Simulation summary

compound	system	theory	workfunction [eV]	experimental value
fcc copper	(110) surface, 6.3-Å-thick slab	DFT-PBE	4.35	work function = 4.56 eV (single crystal, (110) face, recommended from several methods)